Calculated properties

Task: estimate the r2SCAN+rVV10 on rev-vdW-DF2 geometries result for an ordered monolayer of the thiol C12H10S (R-SH → RS* + ½ H2, R = biphenyl-4-yl) on clean Cu(100) single-crystal surface (2-molecule cell, 4.51 molecules/nm²) (remark: not checked against measurements; without the metal adatoms that real thiolates bind).
Answer: reaction energy per molecule (from the uncoated surface and the gas, negative if favourable) -2.48 eV

Task: estimate the r2SCAN+rVV10 on rev-vdW-DF2 geometries result for an ordered monolayer of the thiol C10H5F17S (R-SH → RS* + H*, R = 1H,1H,2H,2H-perfluorodecyl, H* on a surface anion) on clean monoclinic HfO<sub>2</sub>(-111) (3-molecule cell, 3.44 molecules/nm²) (remark: not checked against measurements; protons moved, so the layer isn't quite the equation's product).
Answer: reaction energy per molecule (from the uncoated surface and the gas, negative if favourable) -2.28 eV